DFT results

Task: estimate the rev-vdW-DF2 result for CO2 adsorbed on C-precovered Mo(110) with 5.3 C atoms per nm² (A = 1.12 nm²) (remark: the surface itself rearranges; the layer has a lower arrangement that the search missed).
Answer: minimum adsorbate–surface O–Mo distance 2.02 Å, minimum adsorbate–surface C–Mo distance 2.16 Å and d_max(O-C) within the adsorbate 1.36 Å

Q: What does harmonic transition-state theory on r2SCAN+rVV10//rev-vdW-DF2 give for RuSi(110) (CsCl type, Ru/Si-terminated): cyclo[CH2CH2CH2CH2CHCH]* → cyclo[CH2CH2CH2CHCHCH]* + H* (remark: the same calculation in rev-vdW-DF2 missed its lab check on barriers)?
A: The log10 of the rate constant of the forward reaction in s⁻¹ at 200 °C is 4.4, the log10 of the rate constant of the forward reaction in s⁻¹ at 300 °C is 5.8, the log10 of the rate constant of the forward reaction in s⁻¹ at 400 °C is 6.8, the log₁₀(k_−1/s⁻¹), reverse step, per site with θ = 1 for each reacting adsorbate, T = 300 °C is 8.1 and the base-10 logarithm of the reactive sticking coefficient at 300 °C is -2.7.